Calculated properties

Q: What does PBEsol give for substitutional Nb on the Hf site in Ir2HfY [P4/mmm] (1 of 8 replaced)?
A: The DOS near EF (about ±0.4 eV) is 0.694 states/eV per atom.

Task: estimate the r2SCAN result for substitutional Ge on the Sc site (8-fold site) in Sc5Si3 [P6_3/mcm] (1 of 20 replaced).
Answer: DOS near EF (about ±0.4 eV) 0.600 states/eV per atom

Q: What does optB88-vdW give for Sn substituting for Mg in BaMg2Ge2 [I4/mmm] (1 in 10)?
A: The DOS near EF (about ±0.4 eV) is 0.400 states/eV per atom.

Q: What does r2SCAN give for substitutional Ca on the Mg site (site 3 of 3) in SnPd4Mg5 [P4/mmm] (1 of 20 replaced)?
A: The DOS near EF (about ±0.4 eV) is 0.297 states/eV per atom.

Q: What does r2SCAN give for Nb substituting for Al (site 3 of 5) in TiAl3 [I4/mmm] (8.33% Nb)?
A: The DOS near EF (about ±0.4 eV) is 0.395 states/eV per atom.

Q: What does optB86b-vdW give for Al3Cu2 [P-3m1]?
A: The DOS near EF (about ±0.4 eV) is 0.265 states/eV per atom.

Task: estimate the r2SCAN result for ordered Mg0.5Zn0.5LaSn [Immm].
Answer: DOS near EF (about ±0.4 eV) 0.461 states/eV per atom, Hill-averaged shear modulus GH 33.75 GPa, aggregate Young's modulus Y (VRH) 83.99 GPa, ΔE_mix vs. I4/mmm MgLaSn and I4/mmm ZnLaSn -0.068 meV per atom, polycrystalline Poisson's ratio ν (Hill average) 0.244 and speed of sound (longitudinal, polycrystalline) 4.060 km s⁻¹

Task: estimate the r2SCAN result for Bi substituting for V in a sheet of TiV2Se6 (1 in 6).
Answer: DOS near EF (about ±0.4 eV) 0.382 states/eV per atom, degree of spin polarisation around EF 37.14 %, total magnetic moment per cell 6.187 Bohr magnetons and maximum local spin moment 1.489 Bohr magnetons